| formula | system | theory | remark | log10 of an upper bound on the reaction probability per collision (100 °C, high-pressure limit) | log10 of an upper bound on the reaction probability per collision (200 °C, high-pressure limit) | log10 of an upper bound on the reaction probability per collision (300 °C, high-pressure limit) | log10 of an upper bound on the reaction probability per collision (400 °C, high-pressure limit) |
|---|---|---|---|---|---|---|---|
| gas-phase conversion of Sc(CH3O)2Cl to Sc(CH3O)3 via protonolysis by CH3OH with release of HCl | - | collision-limit rate theory on ωB97M-V//ωB97X-D3(BJ) | this method missed its lab check on rates; no saddle was found, and the real rate may be far lower | -6.9 | -5.6 | -4.8 | -4.2 |
| the gas-phase ligand exchange ScCp2Cl + AlH3 → ScHCpCl + AlH2Cp | - | collision-limit rate theory on ωB97M-V//ωB97X-D3(BJ) | not checked against measurements; no saddle was found, and the real rate may be far lower; the pair may be trapped as a complex | -16.4 | -12.5 | -10.0 | -8.2 |
| gas-phase protolysis Co(acac)2 + (CH3)2NNH2 → Co(CH3N(CH3)NH)(acac) + Hacac | Hacac: acetylacetone (enol), acac: acetylacetonate | collision-limit rate theory on ωB97M-V//ωB97X-D3(BJ) | this method missed its lab check on rates; no saddle was found, and the real rate may be far lower; a ground state's spin is unsure | -17.2 | -13.3 | -10.7 | -8.9 |
| gas-phase conversion of Sc(NH2)Br2 to Sc(NH2)2Br via protonolysis by NH3 with release of HBr | - | collision-limit rate theory on ωB97M-V//ωB97X-D3(BJ) | this method missed its lab check on rates; no saddle was found, and the real rate may be far lower; the pair may be trapped as a complex | -14.9 | -11.7 | -9.6 | -8.1 |
| the gas-phase protolysis Co(tmeda)Cl2 + H2O2 → Co(tmeda)(OOH)Cl + HCl | tmeda: tetramethylethylenediamine | collision-limit rate theory on ωB97M-V//ωB97X-D3(BJ) | this method missed its lab check on rates; no saddle was found, and the real rate may be far lower | -10.4 | -8.3 | -7.0 | -6.0 |
| the gas-phase ligand exchange Sc(C2H5)2Cl + Zn(C2H5)2 → Sc(C2H5)3 + Zn(C2H5)Cl | - | collision-limit rate theory on ωB97M-V//ωB97X-D3(BJ) | not checked against measurements; no saddle was found, and the real rate may be far lower | -10.9 | -8.5 | -7.0 | -5.9 |
| gas-phase ligand exchange Cu(dmap)2 + SiH3N(CH3)2 → Cu(N(CH3)2)(dmap) + SiH3OCH(CH2N(CH3)2)(CH3) | dmap: 1-dimethylamino-2-propoxide | collision-limit rate theory on ωB97M-V//ωB97X-D3(BJ) | not checked against measurements; no saddle was found, and the real rate may be far lower; a second search found a slower path, over a saddle | -6.3 | -4.6 | -3.6 | -2.9 |
| gas-phase conversion of MoH(O)2I to MoH2(O)2 via protonolysis by H2 with release of HI | - | collision-limit rate theory on ωB97M-V//ωB97X-D3(BJ) | this method missed its lab check on rates; no saddle was found, and the real rate may be far lower | -17.8 | -14.0 | -11.6 | -9.9 |
| gas-phase conversion of TaH(CH3)3Cl to TaH2(CH3)3 via protonolysis by H2 with release of HCl | - | collision-limit rate theory on ωB97M-V//ωB97X-D3(BJ) | this method missed its lab check on rates; no saddle was found, and the real rate may be far lower | -21.5 | -16.7 | -13.6 | -11.4 |